DFT results

formula; space group; case; theory; remark; density of states within about 0.4 eV of the Fermi level [states/eV per atom]
NiCo2RuSi8; Cm; -; r²SCAN; -; 0.325
antiperovskite Co3ZnC; -; treated as non-magnetic; GGA-PBEsol; doubtful; 0.971
Hf2ZrTaO8; Amm2; -3% uniaxial strain along [010]; GGA-PBEsol; doubtful: the average over energy may be far from the value at the Fermi level itself, and can even change the other way; 0.323
GaB12C2; R-3m; ε_[0001] = -2.4%, uniaxial; GGA-PBEsol; doubtful: the average over energy may be far from the value at the Fermi level itself, and can even change the other way; 0.124